| Crystal | Space group | System | Theory | Remark | ²⁹Si isotropic hyperfine coupling constant [MHz] | Anisotropic ²⁹Si hyperfine constant b (A∥ = a + 2b) [MHz] |
|---|---|---|---|---|---|---|
| 4H-SiC | P63mc | P on C's site next to P on Si's site, 4H polytype, charge +1, spin 1/2, on the hexagonal site of C and the quasi-cubic site of Si, about Cs symmetry, nucleus: Si with 4 C at 1.88 to 1.90 Å, 2.78 Å from the atom with the most spin | HSE06 | this charge is never the stable one; rough, as it's sensitive to the k-mesh; the isotropic part lacks core polarization | -1.45 | -1.32 |